Calculated properties

When an O atom (bonded to 4 In at 2.05 to 2.51 Å) in amorphous In-Ga-O with In:Ga = 3:1 (defect-free, quenched sample 7) is calculated with r2SCAN meta-GGA (remark: such values missed their lab check; a learned potential made the glass), the ¹⁷O quadrupolar coupling constant C_Q is -1.64 MHz and the asymmetry parameter η of the electric field gradient tensor is 0.83.
When the reaction Hf(CH3O)(MeCp)2(CH3)* + H* → Hf(MeCp)2(CH3)* + CH3OH* on Hf/N-terminated HfN(100) is calculated with optB88-vdW//rev-vdW-DF2 (remark: this method puts whole depositions too far uphill), the reaction energy with each species adsorbed separately is 1.83 eV.
When an ordered alloy with Cd substituting for 1 of 16 Ru atoms in Ru in #194 (neutral Ru15Cd cell of symmetry P-6m2, in tension along [0001], other stresses relaxed) is calculated with r2SCAN meta-GGA (remark: run without spin, though a magnetic state lies lower at the highest stress), the volumetric strain at a tensile strain of 15% is 8.6 % and the volumetric strain at a tensile strain of 17.5% is 10.1 %.
When a Zn atom (bonded to 4 O; 2.60 Å from the defect) at an O vacancy holding two H (charge 0; as two H on metals; the missing O was bonded to 1 In and 3 Zn; nearest metals Zn at 1.8 Å, In at 1.8 Å, Zn at 2.2 Å, Zn at 2.7 Å and In at 3.2 Å) in amorphous In-Zn-O with In:Zn = 1:2 is calculated with LAK on r2SCAN geometries (remark: such values missed their lab check; a learned potential made the glass), the ⁶⁷Zn quadrupolar coupling constant C_Q is -14.9 MHz.